Calculated properties

Task: estimate the r²SCAN + SOC result for L21 Co2ZnGe.
Answer: local orbital moment on Co for spin quantisation along the c axis 0.028 μB and μ_orb of Co (spins ∥ a) 0.035 μB

Q: What does r²SCAN + SOC give for conduction electrons in hexagonal Cu1 Lu1 O2 (P63/mmc)?
A: The maximum PF/τ at 600 K is 27 ×10¹⁰ W/(m K² s).

Q: What does HSE06 + SOC give for Ba2CaBi2 (Cmc21)?
A: The S (undoped, 600 K) is -374 μV/K and the S (undoped, 900 K) is -304 μV/K.

Task: estimate the r²SCAN + SOC result for Cu3Au-type Mn3Ge.
Answer: local orbital moment on Mn for spin quantisation along the c axis 0.011 μB and μ_orb of Mn (spins ∥ a) 0.009 μB

Task: estimate the DFT (r2SCAN) result for tetragonal Ag2 Ba1 Ca2 (I4/mmm).
Answer: net magnetization 0.00 Bohr magnetons per atom

Task: estimate the r²SCAN+rVV10 result for Cs2NbI2Br4 (I4/mmm).
Answer: mean Cs Bader volume 38.0 Å³, mean Nb Bader volume 13.9 Å³, mean I Bader volume 46.1 Å³ and mean Br Bader volume 37.8 Å³

Task: estimate the r²SCAN+rVV10 with HSE06 band edges result for the BiTeBr/BiI3 vdW heterojunction (remark: this method failed a lab check: barrier for holes).
Answer: hole barrier from the bottom layer into the top layer 0.126 eV

Task: estimate the DFT (r2SCAN) result for wurtzite BeTe.
Answer: n (E ⊥ c) 2.604 and refractive index for light polarized along the c axis 2.639
Experiment gives BeTe (F-43m) a refractive index of 2.65 (at 589 nm).

Q: What does r²SCAN with HSE06 band edges give for the vanadium vacancy (Vac_V) in palmierite-type Ba3V2O8?
A: The (2-/-) charge transition level above the VBM is 3.44 eV, the (2-/-) charge transition level below the CBM is 1.94 eV, the (5-/3-) charge transition level above the VBM is 3.85 eV and the (5-/3-) charge transition level below the CBM is 1.53 eV.

Task: estimate the r²SCAN + SOC result for trigonal As2 Se3 (P-3m1) (remark: The undoped crystal's own electrons and holes change the coefficient by 10 μV/K or more up to 10¹⁸ per cm³ at 600 K and up to 10¹⁹ at 900 K, and the second set's often at heavier doping and lower temperature too. Those values, of which some even have their sign reversed, hang on the gap, and on giving electrons and holes the same relaxation time. r2SCAN usually makes a gap too narrow. HSE06 gives these bands a gap of 0.83 eV).
Answer: intrinsic conductivity per unit relaxation time (σ/τ) at room temperature 2.5e-05 ×10¹⁸ per Ω m s

Q: What does DFT (r2SCAN) give for SrPdPtIn5 (Imm2)?
A: The principal EFG component Vzz at the Pt site is 4.82 ×10²¹ V/m² and the EFG asymmetry parameter η at the Pt site is 0.32.

Q: What does r²SCAN + SOC give for triclinic Cr1 F6 In1 Sb1 (P1)?
A: The local orbital moment on Cr with [1 0.11 0.72] as the spin quantisation axis is -0.032 μB and the local orbital moment on Cr with [−0.04 1 0.24] as the spin quantisation axis is -0.010 μB.

Q: What does r²SCAN + SOC give for valence-band holes in triclinic C4H8Li2O8 (P-1)?
A: The maximum PF/τ at 900 K is 18 ×10¹⁰ W/(m K² s).

Task: estimate the DFT (r2SCAN) result for the 197Au Mössbauer spectrum of MnAu2Zn8 (Immm).
Answer: Au quadrupole splitting 1.41 mm/s, principal EFG component Vzz at the Au site 13.3 ×10²¹ V/m² and EFG asymmetry parameter η at the Au site 0.06

Task: estimate the HSE06 + SOC result for valence-band holes in half-Heusler TiRhSb.
Answer: maximum PF/τ at room temperature 15 ×10¹⁰ W/(m K² s), maximum PF/τ at 600 K 49 ×10¹⁰ W/(m K² s) and maximum PF/τ at 900 K 88 ×10¹⁰ W/(m K² s)

Q: What does r²SCAN with HSE06 band edges give for interstitial O (O_i) in rhombohedral O2 Rb1 Sm1 (R-3m)?
A: The crossing-point barrier for nonradiative multiphonon hole capture by the center in charge state -2 is 0.53 eV.

Q: What does r²SCAN + SOC give for FeRh3Pt2 (P4/mmm)?
A: The magnetic anisotropy energy density is 0.47 MJ/m³ and the anisotropy energy E_ani is 0.25 meV per magnetic atom.

Q: What does DFT (r2SCAN) give for tetragonal Ir1 Pt1 V1 Zn1 (P4mm)?
A: The Ir NQCC (absolute value) is 358 MHz, the maximum iridium nuclear quadrupole resonance (NQR) frequency is 179 MHz, the principal EFG component Vzz at the Pt site is 12.4 ×10²¹ V/m² and the EFG asymmetry parameter η at the Pt site is 0.00.

Task: estimate the evGW0 result for monoclinic Bi1 O12 Pb3 V3 (Cc) (based on the r2SCAN crystal structure).
Answer: calculated smallest direct band-gap energy Eg,dir 4.70 eV

Task: estimate the r²SCAN+rVV10 result for the 197Au nuclear gamma resonance (NGR) spectrum of monoclinic Au1 Br1 S1 (P21/c).
Answer: Au quadrupole splitting 1.04 mm/s, principal EFG component Vzz at the Au site 9.62 ×10²¹ V/m² and EFG asymmetry parameter η at the Au site 0.30

Q: What does r²SCAN with HSE06 band edges give for Nb on Si's site in Si5O(PO4)6 (R-3) (site 6c at 0 0 0.18, in the growth that favours it most)?
A: The ΔHf (EF = E_VBM + Eg/2) is 1.37 eV.

Task: estimate the DFT (r2SCAN) result for tetragonal Hf1 Pd4 Pt4 (I4/mmm).
Answer: principal EFG component Vzz at the Hf site -6.84 ×10²¹ V/m², Hf NQCC (absolute value) 557 MHz and maximum hafnium nuclear quadrupole resonance (NQR) frequency 119 MHz

Task: estimate the r²SCAN+rVV10 with HSE06 band edges result for a Se dopant on a Te site (Se_Te) in rhombohedral Bi3 Sb1 Te6 (R-3m) (Wyck. 3a, frac. coords. 0 0 0, most defect-favoring growth limit).
Answer: formation energy (charge 0, Fermi level at VBM) 0.11 eV

Q: What does HSE06 + SOC give for electrons in AgBSe2 (I-42d)?
A: The (PF/τ)_max (300 K, abs(S) ≥ 100 μV/K) is 3.3 ×10¹⁰ W/(m K² s) and the (PF/τ)_max (600 K, abs(S) ≥ 100 μV/K) is 12 ×10¹⁰ W/(m K² s).